DFT results

tetragonal Ba2CuO6U in I4/m; DFT-r2SCAN; magnetic moment: 0.10 μ_B/atom
tetragonal La2N2Te2Ti in I4/mmm; PET-OMAD-S (machine-learned potential); atomic volume: 21.2 Å3/atom
cubic monocalcium silicate perovskite in Pm-3m, -4.5% strain along [001], no Poisson relaxation; PBEsol+D3; hole effective mass (harmonic mean over directions): 0.845 m0; energy difference ΔE with respect to the unstrained lattice: 26.50 meV atom⁻¹; uniaxial stress (+ tensile, − compressive): -22.17 GPa
orthorhombic MnSn6 in Cmcm; TM; electronic density of states near the Fermi level (within about 0.4 eV): 0.605 states/eV per atom; spin polarization P close to the Fermi level: -11.15 %; maximum site-projected spin moment: 3.580 μB
trigonal S2Se2Sn3Te2 in P3m1; vdW-DF; atomic volume: 31.1 Å3/atom
tetragonal Pt3Ru4 in I4/mmm; v2-sregTM; calculated Eg: 0.00 eV
tetragonal Co2Ga2IrNi3 in P-4m2, (001)-plane biaxial strain: +0.75%; r2SCAN+rVV10; electronic density of states near the Fermi level (within about 0.2 eV): 0.587 states/eV per atom; spin polarization P close to the Fermi level: -49.17 %; maximum site-projected spin moment: 1.792 μB
rhombohedral As3Ba2Cu3Sr in R32, R32 site ordering, fraction of unlike pairs = 58%; r2SCAN+SOC; electronic density of states near the Fermi level (within about 0.4 eV): 0.220 states/eV per atom; total energy with respect to the R32 configuration with 67% unlike-atom pairs: -1.613 meV atom⁻¹
trigonal Mg5Se5TeZn in P3; DFT-r2SCAN; enthalpy of formation: -1.28 eV per atom
FrAg3S2 in P-3m1; DFT-r2SCAN; hole effective mass (harmonic mean over directions): 0.636 m0; G_Hill: 7.10 GPa; E_VRH: 17.94 GPa; C11: 31.85 GPa; C12: 12.01 GPa
tetragonal AlB4N5 in I-4; DFT-r2SCAN; Debye temperature ΘD from the average sound velocity: 1563 K
monoclinic Ba2Ir3O8 in C2/m, (001)-plane biaxial strain: +2.4%, cell clamped out of plane; EV93 (remark: doubtful: the average over energy may be far from the value at the Fermi level itself, and can even change the other way); electronic density of states near the Fermi level (within about 0.4 eV): 0.476 states/eV per atom